Calculated properties

PET-OMat-S (machine-learned potential) predicts that tetragonal AgMg3Y4 (P4/mmm, tetragonal) (-1.5% biaxial strain in the (110) plane) has an energy relative to the unstrained cell of 3.612 meV/atom and a mean in-plane stress, positive in tension of -1.500 GPa.

rigid-ion Morse (force field) gives ilmenite nickel titanium trioxide (+1% uniaxial strain along [0001]) an energy relative to the unstrained cell of 0.819 meV/atom and a uniaxial stress, positive in tension of 2.520 GPa.

GGA-PBEsol predicts that monoclinic gallium orthoniobate (C2/m, monoclinic) (+1.5% uniaxial strain along [100]) has an energy relative to the unstrained cell of 1.314 meV/atom and a uniaxial stress, positive in tension of 2.401 GPa.

r2SCAN+D3(BJ) predicts that SiTe (C2) (+1% uniaxial strain along [100], other dimensions held) has an energy relative to the unstrained cell of 0.319 meV/atom and a uniaxial stress, positive in tension of 0.328 GPa.

PET-OMat-S (machine-learned potential) gives half-Heusler NiMnSb (F-43m) (+2.25% biaxial strain in the (001) plane, other dimensions held) an energy relative to the unstrained cell of 11.34 meV/atom and a mean in-plane stress, positive in tension of 4.657 GPa.

PET-OMAD-S (machine-learned potential) predicts that cubic silicon(IV) oxide (Ia-3d, cubic) (+0.75% biaxial strain in the (111) plane) has an energy relative to the unstrained cell of 0.764 meV/atom and a mean in-plane stress, positive in tension of 0.958 GPa.

MACE-MPA-0 (machine-learned potential) predicts that Ta3B4 (Immm) (+2.4% biaxial strain in the (001) plane) has an energy relative to the unstrained cell of 24.07 meV/atom and a mean in-plane stress, positive in tension of 14.88 GPa.

r²SCAN predicts that trigonal Mg6S2SeTe3 (P31m, trigonal) (-0.5% biaxial strain in the (0001) plane) has an energy relative to the unstrained cell of 0.362 meV/atom and a mean in-plane stress, positive in tension of -0.396 GPa.

PET-OMat-S (machine-learned potential) predicts that rhombohedral sodium chromate(VI) (R-3, rhombohedral) (-1% biaxial strain in the (0001) plane) has an energy relative to the unstrained cell of 0.383 meV/atom and a mean in-plane stress, positive in tension of -0.412 GPa.

rev-vdW-DF2 gives orthorhombic hafnium trisulphide (Cmcm, orthorhombic) (+2% biaxial strain in the (010) plane, other dimensions held) an energy relative to the unstrained cell of 7.302 meV/atom and a mean in-plane stress, positive in tension of 2.881 GPa.

SOGGA predicts that orthorhombic ordered Ga0.625Al0.375P (Amm2, orthorhombic) (-1% uniaxial strain along [001]) has an energy relative to the unstrained cell of 0.591 meV/atom and a uniaxial stress, positive in tension of -0.880 GPa.

GGA-PBEsol gives SrPdCu4 (P-6m2) (+1.5% biaxial strain in the (0001) plane, other dimensions held) an energy relative to the unstrained cell of 3.171 meV/atom and a mean in-plane stress, positive in tension of 3.080 GPa.

rev-vdW-DF2 predicts that rhombohedral stannic sulfide (R-3m, rhombohedral) (+1.5% biaxial strain in the (10-10) plane, other dimensions held) has an energy relative to the unstrained cell of 2.419 meV/atom and a mean in-plane stress, positive in tension of 1.193 GPa.

PET-OMat-S (machine-learned potential) gives Ir2SnPb7 (Cm) (+1.5% biaxial strain in the (001) plane) an energy relative to the unstrained cell of 3.251 meV/atom and a mean in-plane stress, positive in tension of 1.230 GPa.

Buckingham (force field) predicts that anatase TiO2 (I41/amd) (+1% biaxial strain in the (001) plane) has an energy relative to the unstrained cell of 2.955 meV/atom and a mean in-plane stress, positive in tension of 4.125 GPa.

r²SCAN gives tetragonal Ba2Br2MgS2 (I4/mmm, tetragonal) (+1.2% biaxial strain in the (001) plane) an energy relative to the unstrained cell of 2.124 meV/atom and a mean in-plane stress, positive in tension of 1.005 GPa.

PET-OMAD-S (machine-learned potential) predicts that cubic Bi4Cu3La3 (I-43d, cubic) (+2% uniaxial strain along [110]) has an energy relative to the unstrained cell of 2.491 meV/atom and a uniaxial stress, positive in tension of 1.608 GPa.

MACE-MPA-0 (machine-learned potential) gives anti-La2O3-type trimagnesium dinitride (-3% biaxial strain in the (11-20) plane) an energy relative to the unstrained cell of 14.00 meV/atom and a mean in-plane stress, positive in tension of -6.634 GPa.

rigid-ion Morse (force field) gives trigonal zinc monoxide (P3m1, trigonal) (+1.2% biaxial strain in the (0001) plane) an energy relative to the unstrained cell of 2.259 meV/atom and a mean in-plane stress, positive in tension of 2.573 GPa.

PET-OMAD-S (machine-learned potential) gives ReSTe (F-43m) (+1.5% uniaxial strain along [110]) an energy relative to the unstrained cell of 1.666 meV/atom and a uniaxial stress, positive in tension of 1.693 GPa.

PET-OMat-S (machine-learned potential) gives tetragonal Fe2SiZn (P4/mmm, tetragonal) (+4.5% uniaxial strain along [001], other dimensions held) an energy relative to the unstrained cell of 12.72 meV/atom and a uniaxial stress, positive in tension of 7.323 GPa.

GGA-PBEsol gives orthorhombic Cd3PbSeTe3 (Pmm2, orthorhombic) (+1% biaxial strain in the (001) plane) an energy relative to the unstrained cell of 0.547 meV/atom and a mean in-plane stress, positive in tension of 0.282 GPa.

CHGNet 0.3.0 (machine-learned potential) predicts that cubic CuIr7 (Fm-3m, cubic) (-1% biaxial strain in the (001) plane) has an energy relative to the unstrained cell of 2.915 meV/atom and a mean in-plane stress, positive in tension of -3.516 GPa.

r²SCAN predicts that BaPb3 (R-3m) (+2.25% uniaxial strain along [0001], other dimensions held) (remark: doubtful) has an energy relative to the unstrained cell of 3.006 meV/atom.